## film of VIr3 on InP(110)
r²SCAN results
interface energy: 1.02 J/m²